Simulation summary

Ta2NbMoCN3 (#156) was studied in r²SCAN, where its formation enthalpy equals -0.99 eV/atom.
Li2Zn3GeP4 (I-42m) was studied in r²SCAN, where its formation enthalpy equals -0.47 eV/atom.
NaFe(SeO3)2 (P-3m1) was studied in r²SCAN, where its formation enthalpy equals -1.22 eV/atom.
Within r²SCAN, FeNi5 (#65) is found to have a formation enthalpy of -0.09 eV/atom.
Within HSE06, ZnSn2Te (R3m) is found to have a formation enthalpy of -0.19 eV/atom.
LaRh4Sn3Sb9 (#146) was studied in r2SCAN+rVV10, where its formation enthalpy equals -0.57 eV/atom.
Within r²SCAN, Ta3V2Ir5Ge5 (I-4m2) is found to have a formation enthalpy of -0.64 eV/atom.
Within r²SCAN, ordered VGe0.5Si1.5 (#99) is found to have a formation enthalpy of -0.29 eV/atom.
ScZr3CN3 (#221) was studied in r²SCAN, where its formation enthalpy equals -1.82 eV/atom.
Within HSE06, SrCdSn2O6 (P-1) is found to have a formation enthalpy of -1.83 eV/atom.
Within r2SCAN+rVV10, KGaAl2SnP4 (P63mc) is found to have a formation enthalpy of -0.57 eV/atom.
Within r²SCAN, TiNbCu (#129) is found to have a formation enthalpy of -0.07 eV/atom.